An ordered monolayer of the amine C12H27N (R-NH2 → RNH2*, R = dodecyl) on bare monoclinic ZrO2(-111) was studied in r2SCAN+rVV10 on rev-vdW-DF2 geometries (remark: this kind of calculation missed its lab check), where its molecular surface concentration (2.25 or 4.51, whichever has the lower energy per molecule) equals 2.25 molecules/nm².
Within rev-vdW-DF2, an ordered monolayer of the aminosilane C8H21NSi (O-H* + R-SiMe2(NMe2) → O-SiMe2R* + HNMe2, R = butyl) on hydroxylated α-Al2O3(0001) (15.3 bridging OH/nm²) (remark: this kind of calculation missed its lab check) is found to have an optimal packing density among 2.04, 2.56 and 3.41 (lowest energy per molecule) of 2.56 molecules/nm².
Within rev-vdW-DF2, an ordered monolayer of the thiol C12H10S (R-SH → RS* + H*, R = biphenyl-4-yl, H* on a surface anion) on bare monoclinic WO3(001) (remark: this kind of calculation missed its lab check; at one density or more, protons moved, so the layer isn't quite the equation's product) is found to have a molecular surface concentration (1.84 or 3.69, whichever has the lower energy per molecule) of 3.69 molecules/nm².
An ordered monolayer of the phosphonic acid C4H11O3P (R-PO(OH)2 → RPO3H* + ½ H2, R = butyl) on pristine Cu(111) was studied in BEEF-vdW on rev-vdW-DF2 geometries (remark: this kind of calculation missed its lab check), where its optimal packing density among 3.64, 4.55 and 5.21 (lowest energy per molecule) equals 4.55 molecules/nm².
An ordered monolayer of the thiol C11H24S (R-SH → RS* + H*, R = undecyl, H* on a surface anion) on bare monoclinic HfO2(-111) was studied in r2SCAN+rVV10 on rev-vdW-DF2 geometries (remark: this kind of calculation missed its lab check; at one density or more, protons moved, so the layer isn't quite the equation's product), where its molecular surface concentration (2.29 or 4.58, whichever has the lower energy per molecule) equals 2.29 molecules/nm².
Within optB88-vdW on rev-vdW-DF2 geometries, an ordered monolayer of the thiol C12H26S (R-SH → RS* + ½ H2, R = dodecyl) on clean TiN(100) surface (remark: this kind of calculation missed its lab check) is found to have an optimal packing density among 3.2, 3.74 and 4.48 (lowest energy per molecule) of 4.48 molecules/nm².
An ordered monolayer of the thiol C11H24S (R-SH → RS* + ½ H2, R = undecyl) on pristine W(110) was studied in rev-vdW-DF2 (remark: this kind of calculation missed its lab check), where its optimal packing density among 3.54, 4.04 and 4.72 (lowest energy per molecule) equals 3.54 molecules/nm².
An ordered monolayer of the thiol C11H24S (R-SH → RS* + ½ H2, R = undecyl) on pristine Ru(0001) was studied in BEEF-vdW on rev-vdW-DF2 geometries (remark: this kind of calculation missed its lab check), where its optimal packing density among 3.97, 4.54 and 5.29 (lowest energy per molecule) equals 5.29 molecules/nm².